First-principles data

Compound; Symmetry; System; Theory; Band gap calculated with PBEsol+U+V [eV]
Zn5Ni24FeO30; C2/m; element: Fe; PBEsol+U+V (U and V by linear response); 2.45
tetragonal Mn₂GeO₆; P4₂/mnm, no. 136; element: Mn; PBEsol+U+V (U and V by linear response); 1.00
orthorhombic VCoO₄; Cmcm, no. 63; element: Co; PBEsol+U+V (U and V by linear response); 2.84
triclinic ReNbO₆; P1̄, no. 2; element: Re; PBEsol+U+V (U and V by linear response); 1.69